{"formula": "Ga2PSb", "sg": "P3m1", "xc": "DFT-LDA", "volume [Å³ per atom]": 23.6}
{"formula": "NbW3Se8", "sg": "P-6m2", "xc": "rev-vdW-DF2", "remark": "doubtful: it includes the strain energy of another functional's geometry", "formation energy [eV per atom]": -0.59}